Relaxed structures from a DFT study of Ni on Ga's site at the Ga core of the 90° Shockley partial in GaAs (F-43m)

They can include metastable forms and reference structures, such as a clean host or a free molecule. Learned potentials proposed many of the starting structures, and made any amorphous part.

The defect in the dipole's cell (As288Ga287Ni, net moment 1 μB), relaxed in r2SCAN:
576
Lattice="19.6274 -19.6999 0.0151 21.968 19.6999 -0.0305 0 0 16.0337" pbc="T T T"
As 15.684 -13.528 0.008
Ga 18.007 -12.707 0.009
As 10.982 -10.251 0.022
As 17.971 -10.247 0.007
Ga 20.292 -9.434 0.005
As 20.323 -6.975 0.007
As 27.202 -6.992 0.001
Ga 22.641 -6.154 0.003
Ga 29.505 -6.201 0.021
Ga 8.602 -6.108 0.018
As 8.52 -3.65 0.022
As 22.759 -3.693 0.002
As 29.561 -3.742 0.014
Ga 3.824 -2.864 0.011
Ga 18.173 -2.863 -0.002
Ga 25.078 -2.864 -0.006
As 3.519 -0.407 0.028
As 35.451 2.829 0.002
As 7.647 2.881 0.003
As 21.131 2.869 -0.003
As 14.351 2.999 -0.003
Ga 23.463 3.706 -0.006
Ga 37.764 3.714 -0.015
Ga 16.629 3.751 0.007
As 30.602 6.106 0.031
As 16.708 6.186 0.01
As 23.578 6.161 -0.001
Ga 19.001 6.991 0.001
Ga 25.908 6.976 0.002
Ga 32.94 6.96 0
As 12.133 9.414 -0.008
As 19.023 9.439 0.004
As 25.947 9.437 -0.001
Ga 14.429 10.205 0.028
Ga 21.32 10.266 -0.005
Ga 28.273 10.263 0.01
As 21.284 12.722 -0.01
As 28.252 12.728 -0.005
Ga 16.689 13.465 -0.009
Ga 23.588 13.547 -0.013
As 23.484 16.004 -0.025
Ga 18.853 16.8 -0.022
Ga 7.95 0.413 0.089
Ga 30.585 3.62 0.085
As 14.405 12.645 0.07
Ga 31.872 -3.014 0.216
Ga 13.86 0.62 0.288
As 32.43 -0.624 0.725
Ga 11.633 0.609 1.354
As 34.727 -0.614 1.74
Ga 12.18 -6.044 1.945
As 12.243 -3.565 1.855
Ga 24.312 0.425 1.932
As 10.973 2.94 1.909
Ga 8.708 7.005 1.943
As 16.993 -16.814 2.006
Ga 19.3 -15.985 2.008
As 19.178 -13.532 2.009
As 26.048 -13.504 1.989
Ga 14.475 -12.738 2.014
Ga 21.485 -12.716 2.005
As 14.466 -10.255 2.006
As 21.443 -10.261 2.006
As 28.308 -10.261 1.989
Ga 30.615 -9.507 2.004
Ga 9.818 -9.387 2.03
Ga 16.802 -9.427 2.013
Ga 23.746 -9.439 2.004
As 30.605 -7.079 2.01
As 16.836 -6.958 2.016
As 23.769 -6.984 2.006
As 9.832 -6.896 2.016
Ga 26.072 -6.175 2.002
Ga 19.174 -6.149 2.012
As 5.027 -3.672 2.026
As 19.296 -3.688 2.014
As 26.162 -3.717 2
Ga 35.107 -3.034 2.008
Ga 21.634 -2.859 2.002
Ga 28.466 -2.932 2.014
Ga 14.682 -2.807 1.984
As 28.783 -0.474 1.95
As 21.953 -0.41 1.981
Ga 17.493 0.411 2.036
Ga 39.294 0.434 1.957
As 4.243 2.869 1.998
As 17.712 2.868 2.007
As 24.63 2.872 1.988
Ga 34.16 3.576 2.008
Ga 20.014 3.698 2.006
Ga 27.004 3.669 1.998
Ga 6.494 3.758 1.963
Ga 13.214 3.822 1.976
As 27.086 6.139 2.001
As 34.104 6.076 1.994
As 13.272 6.241 2.006
As 20.126 6.153 2.005
Ga 29.435 6.945 2.04
Ga 15.574 6.987 2.014
Ga 22.433 6.987 2.004
As 15.583 9.423 2.028
As 22.471 9.445 2.002
As 29.463 9.432 2.014
Ga 17.871 10.243 2.009
Ga 24.786 10.271 2.001
As 17.834 12.691 2.007
As 24.762 12.732 1.995
Ga 20.119 13.526 1.995
Ga 27.08 13.568 2
As 20.011 15.981 1.981
Ga 22.292 16.819 1.976
As 21.988 19.279 1.96
Ga 32.89 -6.302 2.116
Ga 7.347 -2.793 2.06
As 15.207 -0.399 2.062
Ga 4.652 0.421 2.058
As 31.709 2.773 2.138
As 32.855 -3.87 2.24
As 7.02 -0.344 2.199
Ga 31.03 0.398 2.453
As 11.771 -0.369 3.651
Ga 11.195 -2.754 3.916
As 38.094 -0.425 3.906
Ga 27.634 0.405 3.905
Ga 35.706 0.418 3.876
Ga 9.86 3.811 3.924
As 9.847 6.24 3.945
As 20.443 -16.824 4.015
Ga 22.734 -15.995 4.017
As 15.681 -13.537 4.014
As 22.622 -13.545 4.013
Ga 18.007 -12.715 4.013
Ga 24.913 -12.721 4.008
As 10.983 -10.262 4.025
As 17.973 -10.255 4.013
As 24.867 -10.276 4.009
Ga 27.161 -9.478 3.997
Ga 13.306 -9.385 4.006
Ga 20.294 -9.44 4.012
As 20.324 -6.981 4.012
As 27.157 -7.044 4.006
As 13.324 -6.898 3.984
Ga 29.466 -6.333 4.013
Ga 22.639 -6.157 4.01
Ga 15.681 -6.108 4.023
Ga 8.675 -6.002 4.025
As 29.458 -3.917 4.002
As 36.24 -3.764 4.031
As 22.752 -3.699 4.006
As 15.778 -3.643 4.033
As 8.702 -3.495 4.027
Ga 3.785 -2.88 4.015
Ga 25.067 -2.877 4.001
Ga 18.158 -2.849 4.021
As 3.439 -0.426 4.005
As 25.331 -0.422 3.977
Ga 1.128 0.421 3.989
Ga 20.865 0.419 4.027
As 28.144 2.828 4.026
As 14.288 2.872 3.961
As 21.151 2.871 4.006
As 35.424 2.86 3.994
As 7.576 3.004 3.987
Ga 16.581 3.684 4.006
Ga 23.481 3.702 3.998
Ga 37.764 3.704 3.975
As 16.681 6.139 4.015
As 23.594 6.164 4.002
Ga 32.941 6.946 4.008
Ga 12.138 7.02 4.005
Ga 18.979 6.961 4.008
Ga 25.924 6.987 4.002
As 12.13 9.447 4.012
As 19.011 9.414 4.008
As 25.969 9.457 4.001
Ga 14.439 10.197 4.04
Ga 21.307 10.25 4.006
Ga 28.3 10.3 4.009
As 21.272 12.706 4
As 28.308 12.784 3.998
Ga 16.69 13.484 4.019
Ga 23.573 13.531 3.995
As 23.456 15.985 3.985
Ga 18.856 16.821 3.978
As 18.519 -0.406 4.08
Ga 14.063 0.399 4.053
Ga 30.568 3.612 4.133
As 30.596 6.098 4.073
As 14.424 12.626 4.08
Ga 31.667 -3.042 4.244
Ga 8.068 0.613 4.263
As 31.149 -0.637 4.772
Ga 10.301 0.606 5.294
As 28.844 -0.622 5.764
As 34.783 -0.477 5.924
Ga 39.259 0.422 5.929
As 10.941 2.923 5.9
As 16.967 -16.821 6.017
Ga 19.282 -15.995 6.021
As 19.167 -13.539 6.023
As 26.047 -13.505 6.025
Ga 14.512 -12.696 6.02
Ga 21.477 -12.724 6.022
As 21.434 -10.268 6.02
As 28.308 -10.254 6.003
As 14.485 -10.227 6.01
Ga 23.738 -9.45 6.016
Ga 30.61 -9.48 6.031
Ga 9.818 -9.395 6.028
Ga 16.818 -9.419 6.018
As 30.603 -7.05 6.04
As 16.851 -6.959 6.017
As 23.755 -6.998 6.017
As 9.829 -6.905 6.026
Ga 26.059 -6.207 6.015
Ga 12.176 -6.053 6.009
Ga 19.185 -6.149 6.018
As 26.123 -3.759 6.014
As 5.001 -3.703 6.01
As 19.307 -3.693 6.019
As 12.231 -3.569 6.007
Ga 28.422 -3.027 5.988
Ga 21.644 -2.864 6.016
Ga 35.081 -2.942 6.018
Ga 7.307 -2.815 6.004
As 21.964 -0.416 6.033
Ga 4.472 0.412 6.038
Ga 24.287 0.436 6.006
As 4.236 2.874 6.007
As 17.695 2.864 6.015
As 24.612 2.881 6.013
Ga 13.231 3.714 5.97
Ga 20.01 3.686 6.008
Ga 26.97 3.697 6.004
Ga 34.24 3.692 6.037
Ga 6.499 3.755 6.013
As 20.121 6.146 6.011
As 13.257 6.164 5.992
As 27.074 6.158 6.015
As 34.158 6.154 6.01
Ga 8.708 7.01 5.962
Ga 15.554 6.959 6.019
Ga 22.432 6.975 6.006
Ga 29.419 6.971 6.049
As 15.574 9.402 6.04
As 22.468 9.433 6.007
As 29.456 9.448 6.022
Ga 17.868 10.221 6.013
Ga 24.782 10.255 6.005
As 17.84 12.668 6.011
As 24.751 12.714 5.998
Ga 20.117 13.529 6.002
Ga 27.066 13.544 5.994
As 20.007 15.988 5.988
Ga 22.29 16.826 5.987
As 21.985 19.287 5.965
Ga 32.899 -6.288 6.093
Ga 14.64 -2.783 6.059
As 6.747 -0.406 6.066
Ga 17.322 0.419 6.077
As 32.868 -3.854 6.173
As 14.936 -0.334 6.198
As 31.911 2.826 6.151
Ga 32.553 0.444 6.456
As 10.171 -0.405 7.567
Ga 10.816 -2.777 7.908
As 25.497 -0.422 7.943
Ga 27.891 0.418 7.9
Ga 35.934 0.393 7.882
Ga 9.87 3.785 7.908
As 20.445 -16.825 8.028
Ga 22.74 -16 8.028
As 15.683 -13.528 8.028
As 22.633 -13.543 8.027
Ga 18.007 -12.707 8.029
Ga 24.92 -12.695 8.027
As 10.982 -10.253 8.037
As 17.971 -10.247 8.027
As 24.885 -10.248 8.023
Ga 13.313 -9.405 8.02
Ga 20.292 -9.434 8.025
Ga 27.187 -9.444 8.013
As 20.323 -6.975 8.027
As 27.202 -6.994 8.021
As 13.347 -6.929 8.002
Ga 22.641 -6.155 8.023
Ga 29.505 -6.201 8.038
Ga 8.596 -6.122 8.029
Ga 15.698 -6.131 8.025
As 36.23 -3.792 8.005
As 8.506 -3.667 8.023
As 15.814 -3.673 8.028
As 22.759 -3.694 8.022
As 29.561 -3.743 8.031
Ga 3.813 -2.867 8.025
Ga 18.175 -2.865 8.028
Ga 25.079 -2.865 8.013
As 38.232 -0.434 7.965
Ga 1.125 0.416 8.039
Ga 7.903 0.385 8.042
Ga 20.818 0.42 8.021
As 35.45 2.829 8.02
As 7.639 2.867 7.982
As 21.128 2.868 8.021
As 28.182 2.856 7.984
As 14.36 3 8.005
Ga 23.461 3.704 8.016
Ga 37.763 3.714 8.005
Ga 16.639 3.751 8.018
As 30.602 6.105 8.047
As 9.841 6.214 7.958
As 16.709 6.186 8.024
As 23.576 6.16 8.017
Ga 12.14 6.985 7.99
Ga 19.001 6.99 8.016
Ga 25.907 6.973 8.02
Ga 32.94 6.959 8.015
As 12.133 9.415 8.004
As 19.023 9.437 8.021
As 25.945 9.434 8.015
Ga 14.43 10.207 8.044
Ga 21.319 10.264 8.011
Ga 28.271 10.257 8.026
As 21.281 12.72 8.007
As 28.246 12.721 8.007
Ga 16.689 13.465 8.008
Ga 23.584 13.543 8.003
As 23.476 15.999 7.991
Ga 18.852 16.8 7.996
As 3.473 -0.414 8.093
As 18.484 -0.418 8.052
Ga 30.586 3.619 8.102
As 14.404 12.646 8.086
Ga 31.872 -3.015 8.233
Ga 13.871 0.619 8.261
As 32.431 -0.625 8.74
Ga 11.6 0.64 9.204
As 34.725 -0.615 9.758
As 12.21 -3.533 9.897
As 10.98 2.953 9.884
As 16.991 -16.814 10.028
Ga 19.298 -15.984 10.032
As 19.177 -13.532 10.029
As 26.065 -13.535 10.016
Ga 14.474 -12.739 10.034
Ga 21.484 -12.716 10.027
As 14.466 -10.256 10.029
As 21.443 -10.261 10.026
As 28.312 -10.27 10.012
Ga 30.617 -9.51 10.021
Ga 9.818 -9.392 10.044
Ga 16.802 -9.428 10.033
Ga 23.747 -9.439 10.027
As 30.606 -7.082 10.027
As 16.837 -6.96 10.04
As 23.77 -6.985 10.025
As 9.828 -6.903 10.029
Ga 19.175 -6.151 10.033
Ga 26.074 -6.177 10.021
Ga 12.169 -6.027 9.974
As 5.025 -3.675 10.035
As 19.297 -3.691 10.04
As 26.164 -3.719 10.018
Ga 35.106 -3.034 10.025
Ga 21.635 -2.86 10.023
Ga 28.468 -2.933 10.031
Ga 14.652 -2.798 10.009
As 28.787 -0.475 9.967
As 21.956 -0.412 10.01
Ga 24.314 0.425 9.954
Ga 39.283 0.433 9.987
As 4.266 2.866 10.018
As 17.691 2.865 10.032
As 24.63 2.871 10.008
Ga 34.158 3.576 10.025
Ga 6.536 3.715 9.982
Ga 20.001 3.692 10.028
Ga 27.004 3.669 10.016
Ga 13.217 3.835 9.975
As 20.118 6.149 10.024
As 27.085 6.138 10.018
As 34.103 6.076 10.012
As 13.27 6.251 10.016
Ga 8.718 6.994 9.974
Ga 15.574 6.988 10.027
Ga 22.427 6.983 10.022
As 15.582 9.424 10.044
As 22.468 9.442 10.019
As 29.462 9.429 10.03
Ga 17.871 10.242 10.026
Ga 24.783 10.268 10.017
As 17.834 12.69 10.024
As 24.76 12.729 10.01
Ga 20.119 13.525 10.013
Ga 27.079 13.564 10.013
As 20.01 15.979 10
Ga 22.291 16.817 9.996
As 21.973 19.274 10.001
Ga 32.89 -6.303 10.133
Ga 7.347 -2.808 10.064
As 15.087 -0.379 10.133
Ga 4.684 0.421 10.085
Ga 17.412 0.412 10.083
Ga 29.434 6.943 10.057
As 7.093 -0.35 10.211
As 31.709 2.773 10.155
As 32.854 -3.871 10.257
Ga 31.032 0.398 10.469
As 11.397 -0.247 11.554
Ga 11.087 -2.699 11.938
As 38.083 -0.427 11.929
Ga 27.64 0.405 11.921
Ga 35.698 0.417 11.896
As 20.458 -16.823 12.032
Ga 22.753 -15.996 12.034
As 15.68 -13.539 12.032
As 22.629 -13.547 12.03
Ga 18.004 -12.716 12.031
Ga 24.924 -12.734 12.026
As 10.981 -10.26 12.043
As 17.973 -10.257 12.031
As 24.873 -10.285 12.026
Ga 27.166 -9.483 12.017
Ga 13.302 -9.378 12.024
Ga 20.293 -9.441 12.029
As 20.327 -6.984 12.03
As 27.159 -7.048 12.025
As 13.317 -6.887 12.005
Ga 29.467 -6.335 12.03
Ga 22.64 -6.157 12.026
Ga 15.675 -6.101 12.041
Ga 8.663 -6.034 12.04
As 29.459 -3.919 12.019
As 36.239 -3.766 12.049
As 22.756 -3.701 12.023
As 8.666 -3.54 12.037
Ga 3.798 -2.883 12.033
Ga 25.07 -2.877 12.018
Ga 18.144 -2.849 12.039
As 3.474 -0.428 12.028
As 25.339 -0.423 11.992
Ga 1.15 0.423 12.009
Ga 20.844 0.419 12.043
As 28.146 2.828 12.043
As 14.242 2.897 11.987
As 21.142 2.869 12.024
As 35.421 2.86 12.012
As 7.668 2.957 12.006
Ga 16.555 3.681 12.029
Ga 23.475 3.7 12.015
Ga 37.761 3.703 11.994
Ga 9.942 3.776 11.967
As 16.669 6.137 12.033
As 9.868 6.214 11.97
As 23.589 6.161 12.019
Ga 32.941 6.947 12.025
Ga 12.146 7.021 12.027
Ga 18.971 6.958 12.026
Ga 25.92 6.983 12.019
As 12.132 9.447 12.029
As 19.008 9.412 12.026
As 25.964 9.452 12.018
Ga 21.306 10.249 12.023
Ga 28.295 10.292 12.026
As 21.273 12.706 12.017
As 28.297 12.772 12.014
Ga 16.69 13.483 12.037
Ga 23.576 13.532 12.012
As 23.465 15.987 12.002
Ga 18.855 16.82 11.996
As 15.761 -3.635 12.051
As 18.486 -0.405 12.1
Ga 13.818 0.457 12.081
Ga 30.568 3.612 12.15
As 30.596 6.098 12.09
Ga 14.441 10.195 12.058
As 14.424 12.625 12.097
Ga 8.302 0.582 12.247
Ga 31.668 -3.043 12.261
As 31.151 -0.638 12.789
Ni 10.457 0.499 13.478
As 28.847 -0.622 13.78
As 34.779 -0.478 13.942
Ga 39.262 0.423 13.942
As 10.924 2.781 13.94
As 16.97 -16.822 14.03
Ga 19.285 -15.996 14.033
As 19.167 -13.54 14.037
As 26.067 -13.529 14.033
Ga 14.511 -12.696 14.035
Ga 21.477 -12.725 14.035
As 21.435 -10.269 14.035
As 28.314 -10.266 14.02
As 14.484 -10.228 14.023
Ga 30.613 -9.483 14.05
Ga 9.817 -9.394 14.049
Ga 16.817 -9.419 14.032
Ga 23.738 -9.449 14.027
As 16.851 -6.959 14.028
As 23.756 -6.998 14.031
As 9.825 -6.904 14.046
Ga 19.185 -6.15 14.032
Ga 26.06 -6.206 14.03
Ga 12.16 -6.022 14.018
As 26.125 -3.759 14.03
As 5.015 -3.693 14.032
As 19.307 -3.695 14.028
As 12.188 -3.527 14.01
Ga 28.423 -3.027 14.004
Ga 21.644 -2.866 14.028
Ga 35.08 -2.943 14.035
Ga 7.333 -2.827 14.03
As 21.97 -0.418 14.034
Ga 4.583 0.42 14.017
Ga 24.292 0.437 14.015
As 4.27 2.874 14.016
As 17.676 2.863 14.033
As 24.613 2.881 14.027
Ga 6.547 3.721 14.033
Ga 13.173 3.699 14.014
Ga 19.997 3.684 14.024
Ga 26.971 3.697 14.019
As 20.116 6.145 14.028
As 13.245 6.154 14.019
As 27.074 6.158 14.031
As 34.157 6.155 14.028
Ga 15.544 6.95 14.041
Ga 8.725 6.994 13.983
Ga 22.428 6.975 14.023
As 22.468 9.434 14.024
As 29.456 9.448 14.039
Ga 17.865 10.218 14.031
Ga 24.784 10.258 14.022
As 17.84 12.666 14.028
As 24.756 12.719 14.016
Ga 20.118 13.529 14.019
Ga 27.074 13.549 14.015
As 20.011 15.988 14.005
Ga 22.295 16.825 14.004
As 21.991 19.285 13.974
As 30.604 -7.053 14.058
Ga 32.899 -6.29 14.111
Ga 14.601 -2.764 14.065
As 6.915 -0.388 14.063
Ga 17.254 0.423 14.077
Ga 34.238 3.693 14.054
Ga 29.419 6.972 14.066
As 15.571 9.395 14.059
As 32.867 -3.855 14.19
As 14.833 -0.308 14.19
As 31.91 2.826 14.169
Ga 32.551 0.444 14.476
As 10.218 -0.331 15.683
Ga 10.819 -2.72 15.949
Ga 27.89 0.418 15.916
Ga 35.935 0.393 15.897
Ga 9.904 3.752 15.926
As 20.451 -16.826 16.034
Ga 22.745 -16.002 16.034
As 22.635 -13.544 16.035
Ga 24.92 -12.693 16.023
As 24.885 -10.246 16.03
Ga 13.312 -9.403 16.028
Ga 27.187 -9.441 16.022
As 13.346 -6.927 16
Ga 15.696 -6.127 16.031
As 36.23 -3.793 16.021
As 15.811 -3.669 16.018
As 18.495 -0.417 16.02
As 25.496 -0.422 15.956
As 38.232 -0.435 15.977
Ga 1.155 0.418 16.026
Ga 20.825 0.421 16.012
As 28.182 2.857 16
As 9.847 6.191 15.982
Ga 12.136 6.983 16.016
